Within LAK on r²SCAN geometries, Ta-doped InGaZnO₄ (R3m, 6.25% of Ga sites, 7.7×10²⁰ cm⁻³) (crystalline, separate Ga and Zn layers, periodic dopants (q = 0), undoped r2SCAN cell, w/o SOC) (remark: not checked against measurements) is found to have a penetration of the Fermi level into the conduction band of the impurity-free host with as many electrons in a uniform positive background of 1.390 eV.

InGaZnO₄:Hf (R3m, 25% substitution on the Ga site, [Hf] = 3.1×10²¹ cm⁻³) (crystalline, separate Ga and Zn layers, periodic dopants (q = 0), undoped r2SCAN cell, w/o SOC) was studied in r2SCAN meta-GGA (remark: not checked against measurements; the Fermi level is uncertain), where its EF − E_CBM equals 1.917 eV.

SnO₂ (P42/mnm) heavily doped with Mo to 1.1×10²¹ cm⁻³ (4.17% substitution of Sn) (neutral dopants in a periodic supercell, undoped r2SCAN lattice parameters, without SOC) was studied in r2SCAN meta-GGA (remark: not checked against measurements; dopant states pin the Fermi level, so the carrier count is an estimate), where its Fermi level position above the conduction band edge of the undoped host in the rigid-band approximation (RBA) at the same electron count equals 0.286 eV and its DOS at the Fermi level in the rigid-band approximation (undoped host, same electron density) equals 4.6e+20 per eV per cm³.

hexagonal GaN (P63mc) with O substituting for 2.78% of the N atoms (1.2×10²¹ cm⁻³) (neutral dopants in a periodic supercell, undoped r2SCAN lattice parameters, without SOC) was studied in TASK on r²SCAN geometries (remark: not checked against measurements), where its EF − E_CBM equals 1.287 eV.

Within r2SCAN meta-GGA, In2O3 (Ia-3) with Hf on 6.25% of the In sites (1.9×10²¹ cm⁻³) (periodic array of neutral dopants, site beside 6 O, at the undoped r2SCAN lattice, site symmetry 2, no spin-orbit coupling) (remark: not checked against measurements; another form is close in energy, and other methods may prefer it) is found to have a Fermi level position above the conduction band edge of the undoped host in the rigid-band approximation (RBA) at the same electron count of 1.691 eV and a DOS at the Fermi level in the rigid-band approximation (undoped host, same electron density) of 2.4e+21 per eV per cm³.

InGaZnO₄:Al (R3m, 25% substitution on the Zn site, [Al] = 3.1×10²¹ cm⁻³) (crystalline, separate Ga and Zn layers, periodic dopants (q = 0), undoped r2SCAN cell, w/o SOC) was studied in LAK on r²SCAN geometries (remark: not checked against measurements), where its EF − E_CBM equals 1.926 eV.

Within TASK on r²SCAN geometries, InGaZnO4 (R3m) with Ti on 4% of the Ga sites (4.9×10²⁰ cm⁻³) (crystal with Ga and Zn in separate layers, periodic array of neutral dopants, at the undoped r2SCAN lattice, no spin-orbit coupling) (remark: not checked against measurements) is found to have a penetration of the Fermi level into the conduction band of the impurity-free host with as many electrons in a uniform positive background of 0.718 eV.

Within LAK on r²SCAN geometries, hexagonal GaN (P63mc) in which Te substitutes for 2.08% of the N (dopant concentration 9.2×10²⁰ cm⁻³) (neutral dopants in a periodic supercell, undoped r2SCAN lattice parameters, without SOC) (remark: not checked against measurements) is found to have a penetration of the Fermi level into the conduction band of the impurity-free host with as many electrons in a uniform positive background of 1.137 eV.

F-substituted In₂O₃ (Ia-3, 4.17% of the O sublattice, dopant concentration 1.9×10²¹ cm⁻³) (neutral dopants in a periodic supercell, undoped r2SCAN lattice parameters, without SOC) was studied in HSE06 on r²SCAN geometries (remark: not checked against measurements), where its penetration of the Fermi level into the conduction band of the impurity-free host with as many electrons in a uniform positive background equals 1.774 eV.

Within TASK on r²SCAN geometries, Sn-doped β-Ga₂O₃ (C2/m, 1.67% of Ga sites substituted, 6.3×10²⁰ cm⁻³) (r2SCAN cell dimensions of the dopant-free crystal, periodic neutral dopants on 6-coordinate sites with O ligands, local point group m, spin-orbit effects excluded) (remark: not checked against measurements) is found to have a penetration of the Fermi level into the conduction band of the impurity-free host with as many electrons in a uniform positive background of 0.776 eV.

InAs (F-43m) with Si replacing 1.56% of the In atoms (2.8×10²⁰ cm⁻³) (neutral dopants in a periodic supercell, lattice constants fixed at the undoped r2SCAN+rVV10 values, without SOC) was studied in r2SCAN meta-GGA (remark: not checked against measurements; the Fermi level is uncertain; the sampled k-points may miss some valleys), where its EF − E_CBM equals 1.201 eV.

ZnO (P63mc) with Lu on 6.25% of the Zn sites (2.6×10²¹ cm⁻³) (periodic array of neutral dopants, at the undoped r2SCAN lattice, no spin-orbit coupling) was studied in r2SCAN meta-GGA (remark: not checked against measurements), where its Fermi level position above the conduction band edge of the undoped host in the rigid-band approximation (RBA) at the same electron count equals 1.769 eV and its DOS at the Fermi level in the rigid-band approximation (undoped host, same electron density) equals 3.3e+21 per eV per cm³.

1.5×10²¹ cm⁻³ Te-doped Si₃Ge (P-4m2 host, Si-site dopant fraction 4.17%) (ordered alloy, periodic array of neutral dopants, site beside 2 Si and 2 Ge, at the undoped r2SCAN lattice, site symmetry mm2, no spin-orbit coupling) was studied in r2SCAN meta-GGA (remark: not checked against measurements; another form is close in energy, and other methods may prefer it), where its Fermi level position above the conduction band edge of the undoped host in the rigid-band approximation (RBA) at the same electron count equals 0.718 eV and its DOS at the Fermi level in the rigid-band approximation (undoped host, same electron density) equals 9.8e+21 per eV per cm³.

Zr-doped InGaZnO₄ (R3m, 6.25% of Zn sites, 7.7×10²⁰ cm⁻³) (crystalline, separate Ga and Zn layers, periodic dopants (q = 0), undoped r2SCAN cell, w/o SOC) was studied in LAK on r²SCAN geometries (remark: not checked against measurements), where its Fermi level position above the conduction band edge of the undoped host in the rigid-band approximation (RBA) at the same electron count equals 1.387 eV and its DOS at the Fermi level in the rigid-band approximation (undoped host, same electron density) equals 2.2e+21 per eV per cm³.

3C-SiC (F-43m) containing 3.0×10²¹ cm⁻³ of substitutional Bi_Si (6.25% of the Si sublattice) (neutral dopants in a periodic supercell, undoped r2SCAN lattice parameters, without SOC) was studied in TASK on r²SCAN geometries (remark: not checked against measurements), where its penetration of the Fermi level into the conduction band of the impurity-free host with as many electrons in a uniform positive background equals 1.040 eV.

Within TASK on r²SCAN geometries, InGaZnO₄:Zr (R3m, 25% substitution on the In site, [Zr] = 3.1×10²¹ cm⁻³) (crystalline, separate Ga and Zn layers, periodic dopants (q = 0), undoped r2SCAN cell, w/o SOC) (remark: not checked against measurements) is found to have a Fermi level position above the conduction band edge of the undoped host in the rigid-band approximation (RBA) at the same electron count of 1.899 eV and a DOS at the Fermi level in the rigid-band approximation (undoped host, same electron density) of 3.3e+21 per eV per cm³.

heavily antimony-doped 4H-SiC (P6_3mc) with 0.781% silicon-site substitution (3.8×10²⁰ cm⁻³) (ordered array of neutral impurities on hexagonal (h) sites, 4 nearest-neighbor C, pure host's r2SCAN lattice, local symmetry 3m, spin-orbit coupling neglected) was studied in LAK on r²SCAN geometries (remark: not checked against measurements; another form is close in energy, and other methods may prefer it), where its EF − E_CBM equals 0.205 eV.

InGaZnO₄:Ge (R3m, 25% substitution on the Zn site, [Ge] = 3.1×10²¹ cm⁻³) (crystalline, separate Ga and Zn layers, periodic dopants (q = 0), undoped r2SCAN cell, w/o SOC) was studied in HSE06 on r²SCAN geometries (remark: not checked against measurements), where its penetration of the Fermi level into the conduction band of the impurity-free host with as many electrons in a uniform positive background equals 2.959 eV.

P-doped Si₃Ge (P-4m2, 0.694% of Si sites substituted, 2.5×10²⁰ cm⁻³) (ordered alloy, periodic array of neutral dopants, site beside 4 Si, at the undoped r2SCAN lattice, site symmetry -42m, no spin-orbit coupling) was studied in LAK on r²SCAN geometries (remark: not checked against measurements; another form is close in energy, and other methods may prefer it), where its Fermi level position above the conduction band edge of the undoped host in the rigid-band approximation (RBA) at the same electron count equals 0.226 eV and its DOS at the Fermi level in the rigid-band approximation (undoped host, same electron density) equals 2.7e+21 per eV per cm³.

Ge-substituted β-Ga₂O₃ (C2/m, Ge on Ga sites, Ge/(Ge+Ga) = 8.33 at.%, 3.2×10²¹ cm⁻³) (r2SCAN cell dimensions of the dopant-free crystal, periodic neutral dopants on 4-coordinate sites with O ligands, local point group m, spin-orbit effects excluded) was studied in LAK on r²SCAN geometries (remark: not checked against measurements; another form is close in energy, and other methods may prefer it), where its Fermi level position above the conduction band edge of the undoped host in the rigid-band approximation (RBA) at the same electron count equals 1.880 eV and its DOS at the Fermi level in the rigid-band approximation (undoped host, same electron density) equals 3.6e+21 per eV per cm³.

Within HSE06 on r²SCAN geometries, InAs (F-43m) with Si replacing 3.7% of the In atoms (6.6×10²⁰ cm⁻³) (neutral dopants in a periodic supercell, lattice constants fixed at the undoped r2SCAN+rVV10 values, without SOC) (remark: not checked against measurements) is found to have a Fermi level position above the conduction band edge of the undoped host in the rigid-band approximation (RBA) at the same electron count of 1.391 eV and a DOS at the Fermi level in the rigid-band approximation (undoped host, same electron density) of 3.3e+21 per eV per cm³.

Within LAK on r²SCAN geometries, In₂O₃ (Ia-3) doped with hydrogen to 9.5×10²⁰ cm⁻³ (2.08% of the oxygen sites) (neutral dopants in a periodic supercell, undoped r2SCAN lattice parameters, without SOC) (remark: not checked against measurements) is found to have a penetration of the Fermi level into the conduction band of the impurity-free host with as many electrons in a uniform positive background of 1.174 eV.

3C-SiC (F-43m) with Sb on 0.926% of the C sites (4.5×10²⁰ cm⁻³) (periodic array of neutral dopants, at the undoped r2SCAN lattice, no spin-orbit coupling) was studied in r2SCAN meta-GGA (remark: not checked against measurements), where its Fermi level position above the conduction band edge of the undoped host in the rigid-band approximation (RBA) at the same electron count equals 0.305 eV and its DOS at the Fermi level in the rigid-band approximation (undoped host, same electron density) equals 2.3e+21 per eV per cm³.

Bi-doped Si₃Ge (P-4m2, 2.08% of Si sites substituted, 7.5×10²⁰ cm⁻³) (ordered alloy, periodic array of neutral dopants, site beside 2 Si and 2 Ge, at the undoped r2SCAN lattice, site symmetry mm2, no spin-orbit coupling) was studied in TASK on r²SCAN geometries (remark: not checked against measurements; another form is close in energy, and other methods may prefer it; the sampled k-points may miss some valleys), where its EF − E_CBM equals 0.385 eV.